{"compound": "(10-11) grain boundary in ruthenium where F occupies void 1 and Si replaces the host atom at the compressed site", "method": "LDA (SIESTA, on a learned potential's structure, single-ζ)", "specific grain boundary resistance [fΩ m²]": 0.9497}
{"compound": "S-doped a-Ti0.50(Si,Ge)0.50 contact on Si0.5Ge0.5 (sample 7, dopant on Si site 1 in the film, next to 1 Ge + 3 Si)", "method": "PET-MAD (a learned potential, unrelaxed)", "segregation energy ΔE_seg vs. bulk [eV]": -0.815}
{"compound": "Σ3 twist (110) grain boundary in Mo with O in hole 1 and O in hole 2 and its tight atom taken out, in a 3-fold cell", "method": "PET-MAD (a learned potential)", "energy of segregation per defect [eV]": -1.42, "interfacial energy of the grain boundary [J/m2]": 0.274, "grain-boundary free volume [Å]": 0.374}
{"compound": "Ga_Si at film site 11 (coordinated by 7 Ti and 2 Si) of the a-Ti0.50(Si,Ge)0.50/Si0.5Ge0.5 contact (sample 7)", "method": "HSE06+SOC", "segregation energy ΔE_seg vs. bulk [eV]": -0.352, "change in n-type Schottky barrier height [eV]": 0.0148}